DFT results

LuV2Zn9 (I41/amd) was studied in PBE, where its largest local spin magnetic moment μ_spin equals 1.680 μ_B. Within HSE06, monoclinic SrEuO₂ (P2/m) is found to have a largest local spin magnetic moment μ_spin of 6.761 μ_B. Within LAK, PbCaFeNbO6 (F-43m) (remark: not the ground state) is found to have a largest local spin magnetic moment μ_spin of 4.180 μ_B. Within PBEsol, orthorhombic iron(III) niobate (Cmmm) (spins alternating (110) planes) is found to have a largest local spin magnetic moment μ_spin of 3.899 μ_B and a relative energy vs. the run started from ferromagnetic order of -63.30 meV per Fe atom.